Computed values

At the vdW-DF3-opt2 level, AgHg$_2$InS$_4$ (space group Cm) shows a computed band gap of 0.00 eV.
At the vdW-DF-cx level, Cd3Hg2Se5 (space group Imm2) shows a formation energy of -0.40 eV per atom.